compound, symmetry, system, theory, one-shot GW band gap [eV], expt.
SnTeO4F2, P-421m, -, G0W0@r2SCAN, 4.26, -
ZrW₂O₈, "P1̄, No. 2", -, G0W0@r2SCAN, 2.68, ZrW2O8 (P213): band gap = 4.0 eV (powder)
Ca₂HfO₄, "P6̄2m, No. 189", -, G0W0@r2SCAN, 5.49, -
InClF₂, "Imma, No. 74", -, G0W0@r2SCAN, 4.74, -
Lu₃O₃(OH)Se, "R3̄m, No. 166", -, G0W0@r2SCAN, 3.67, -
CaBi₂O₆, "P3̄1m, No. 162", -, G0W0@r2SCAN, 2.92, -
GeSiS₃, "P2₁/c, No. 14", -, G0W0@r2SCAN, 3.31, -
Rb₃Mg₂ZnAs₃, "Pmmn, No. 59", -, G0W0@r2SCAN, 1.95, -
KNa3Ga4Te8, P21, against: water, G0W0@r2SCAN, 2.81, -
Mg₃WN₄, "Pm, No. 6", -, G0W0@r2SCAN, 4.77, -
Mg₄Sb₂O₉, "P3̄c1, No. 165", -, G0W0@r2SCAN, 5.84, -
Ga2AlSe2S2, Pnnm, -, G0W0@r2SCAN, 2.95, -
Ca₃OBr₆, "P3̄, No. 147", -, G0W0@r2SCAN, 6.13, -
CaMoS₄, "C2/m, No. 12", -, G0W0@r2SCAN, 2.39, -
RbScTe₂O₈, "P2/c, No. 13", -, G0W0@r2SCAN, 4.03, -
CsSi, "I4₁/acd, No. 142", -, G0W0@r2SCAN, 2.09, -